Simulation summary

KLiBe₂F₆ (P3, No. 143) by r2SCAN+rVV10 => ΔHf -3.35 eV/atom
LiAg3O2 (Ibam) by DFT (r2SCAN) => magnetization M 0.00 Bohr magnetons per atom
Na₂CuAs (Cmcm, No. 63) by DFT (r2SCAN) => mean atomic volume 20.7 Å³ per atom
Tl₂SnO₃ (Pnma, No. 62) by r2SCAN+rVV10 => magnetization M 0.00 Bohr magnetons per atom
MgC₂O₄ (P2₁/c, No. 14) by hybrid DFT (HSE06) => ΔHf -1.70 eV/atom [experiment: MgC2O4 (phase not stated): formation enthalpy = -1269 kJ/mol (298 K)]
BaNi₂P₂ (I4/mmm, No. 139) by DFT (PBEsol) => mean atomic volume 17.6 Å³ per atom
Mn₂FeNi (P4/mmm, No. 123) by r2SCAN, from the Fermi surface => mean intraband plasma frequency 3.56 eV
Be₅Al₃B₄ (I4̄2m, No. 121) by DFT (r2SCAN) => ΔHf -0.06 eV/atom
NbN (P6̄2m, No. 189) by DFT (r2SCAN) => resistivity ρ at 300 K 14.2 μΩ·cm [experiment: NbN (phase not stated): resistivity = 58 μΩ cm]
zircon (ZrSiO₄), temperature: 300, grain: 20 by Boltzmann equation in PET-MAD, on a structure that the potential relaxed and DFT didn't => coherence fraction κC/κL at 300 K (MLIP, BTE) 2 %, MLIP-BTE ratio of four-phonon to total scattering for heat-conducting modes at T = 300 K 4 %, MFP below which phonons contribute 50% of κ_lat at 300 K (ML potential, BTE) 49.4 nm, average lattice thermal conductivity at 300 K for a grain size of 20 nm (BTE, machine-learning potential) 7.54 W/m-K
NaCa₃Cu₂O₆ (Cm, No. 8) by r2SCAN+rVV10, from the optical spectrum => intraband plasma frequency 2.89 eV
RbHg₄Tl₃ (P4/mmm, No. 123), element: Rb by PET-MAD, harmonic (on a structure that the potential relaxed and DFT didn't) => frequency of the softest zone-centre optic mode with a machine-learning interatomic potential (negative when imaginary) -16 cm⁻¹, highest zone-centre mode wavenumber from an ML force field neglecting LO/TO splitting 94 cm⁻¹, lowest phonon frequency at cell-doubling wavevectors from a machine-learning potential (negative if imaginary) -28 cm⁻¹, most negative phonon frequency (MLIP, 0 if no imaginary modes) -28 cm⁻¹, maximum phonon frequency (machine-learning potential) 94 cm⁻¹